At the PBE0-D3(BJ)//ωB97X-D3(BJ) level, gaseous RuH3 (name: ruthenium trihydride) (remark: not checked against measurements; a ground state's spin is unsure) shows an adiabatic EA of 0.93 eV and a vertical detachment energy (VDE) of the anion of 0.92 eV.

At the HSE06 on r²SCAN geometries level, an H atom (neighbours Zn at 1.72 Å (which has 4 O), In at 1.89 Å (4 O); nearest O at 2.49 and 2.52 Å) at interstitial H (charge 0; as H on metal; nearest metals Zn at 1.7 Å, In at 1.9 Å, In at 3.4 Å, In at 3.5 Å and Zn at 3.6 Å) in amorphous multicomponent oxide with In, Ga and Zn cations in a mole ratio of 3:1:1 (remark: a learned potential made the glass; the structure isn't a minimum in HSE06; this form is never the stable one in HSE06) shows a ¹H isotropic hyperfine parameter a of 490 MHz, a ¹H hyperfine coupling tensor principal component (smallest in magnitude) of 487 MHz, an A_mid(¹H) (hyperfine principal value of intermediate magnitude) of 488 MHz and a largest-magnitude principal value of the ¹H hyperfine tensor of 494 MHz.